Computed values

Zr2IrP (space group P2_1/m) / PBEsol / volume 17.7 A^3/atom
SrAg2Bi2 (space group P4/nmm) / MACE-MPA-0 (machine-learned potential) / volume 29.1 A^3/atom
Ca2Ga2O5 (space group Ima2) / MACE-MPA-0+D3(BJ) (machine-learned potential) / volume 12.3 A^3/atom
Cd4Zn2S3Te3 (space group Cm) / Stillinger-Weber (force field) / volume 27.0 A^3/atom
TaNbS4 (space group I41md) / r²SCAN / volume 20.3 A^3/atom
Cd2Ga8Sb8TeS (space group Pm) / PET-OMAD-S (machine-learned potential) / volume 28.6 A^3/atom
LaOsGe3 (space group I4mm) / PBEsol / volume 19.7 A^3/atom
FePtCu (space group Imm2) / PET-OMat-S (machine-learned potential) / volume 13.3 A^3/atom
MoWCo3Pt4 (space group Cm) / r²SCAN (remark: doubtful) / volume 13.9 A^3/atom
Pd4AuSn (space group C2/m) / r2SCAN+D3(BJ)-ATM / volume 15.9 A^3/atom
Hf4Zr3ScAl12 (space group P1) / r²SCAN / volume 18.3 A^3/atom
Fe2Ir3 (space group R-3m) / PBEsol / volume 13.0 A^3/atom
Mg2Ga2Al3 (space group C2/m) / PET-OMat-S (machine-learned potential) / volume 18.8 A^3/atom
HgAs2 (space group I4_122) / PBEsol / volume 25.3 A^3/atom
ScRhCoSi2 (space group I-4m2) / PBEsol / volume 14.3 A^3/atom
NpAsS (space group P4/nmm) / r²SCAN / volume 21.5 A^3/atom
Ti3Nb3Ge2Si (space group P-62m) / PET-OMAD-S (machine-learned potential) / volume 16.0 A^3/atom
Sn2HfF8 (space group C2/m) / rVV10 / volume 17.1 A^3/atom
Ba3In4Ge2 (space group C2/m) / PET-OMat-S (machine-learned potential) / volume 32.7 A^3/atom
InBiO2 (space group R-3m) / r2SCAN+D3(BJ)-ATM / volume 16.7 A^3/atom
MgLu2TiO6 (space group P21/c) / HSE06 / volume 11.0 A^3/atom
TaNb2Mo3 (space group Amm2) / PET-MAD-S 1.6 (machine-learned potential) / volume 16.8 A^3/atom
ordered In0.25Al0.625Ga0.125P0.75Sb0.25 (space group Pm) / PET-OMAD-S (machine-learned potential) / volume 23.5 A^3/atom
La3Cu2Zn7 (space group C2/m) / r²SCAN / volume 18.9 A^3/atom
YBiO2Se (space group Cmcm) / HSE03+SOC / volume 17.9 A^3/atom
RbAlSe2 (space group C2/c) / r²SCAN / volume 32.0 A^3/atom
NaMoIn2F6 (space group P4/mmm) / PBEsol / volume 15.7 A^3/atom
SiTeS (space group C2) / LDA / volume 27.8 A^3/atom
CuPS3 (space group C2/m) / PBEsol / volume 20.3 A^3/atom
Ta3FeIr4 (space group Cmmm) / PET-OMat-S (machine-learned potential) / volume 15.4 A^3/atom
BaGeAs2 (space group I-42d) / PET-MAD-S 1.6 (machine-learned potential) / volume 28.5 A^3/atom
Au5Ag (space group Cmmm) / r2SCAN+D3(BJ) / volume 17.2 A^3/atom